Simulation summary

When the open step along [11-2] on the (111) surface of CoSi2 (fluorite structure, unreconstructed, terrace ending in a whole Si-Co-Si layer, one layer high, from the vicinal (132) surface with terraces 7.5 Å wide, third lowest-energy edge termination in PBEsol at midway chemical potentials, whose least coordinated atom is Co with 4 neighbours, with 1 fewer Si atom per period than the crystal and its terraces would have) is calculated with LDA on rescaled PBEsol geometries (remark: such dipoles came out smaller than the few measured ones), the dipole moment per step-edge period μ_step (positive for a work function decrease) is 0.659 D.